aqueous [Ru(C6H5O7)(OH)(H2O)2], octahedral, triplet, ligand bound by 1 alcohol O and 2 carboxyl O, protonated at carboxyl O; ligand, in any protonation state: citrate by B3LYP-D4/C-PCM with 12 explicit outer waters => mean d(Ru–O_alcohol) 1.921 angstrom, average Ru–O(carboxyl) bond length 1.992 angstrom, average Ru–OH bond length 1.948 angstrom, average Ru–O distance to the coordinated water molecules 2.062 angstrom, number of hydrogen bonds accepted from the solute by outer-shell water molecules 5, no. of H-bonds accepted from outer H₂O 6